DFT results

With GGA-PBEsol, we obtain for Ba2CeSnO6 (Fm-3m) a density of 6.727 g/cm³, a mean distance to the nearest neighbour of 2.270 Å, a lattice constant a of 8.534 Å and a mean distance from the Sn site to its 6 nearest neighbours of 2.065 Å.